First-principles data

crystal, system, theory, remark, mean Bader charge on O atoms [e]
monoclinic ZrO2 (P21/c), "film constrained in plane to the (101) net of the polar phase, biaxially strained by -2%, in its own energetically favored orientation", r2SCAN+rVV10, the monoclinic phase is strongly distorted, -1.34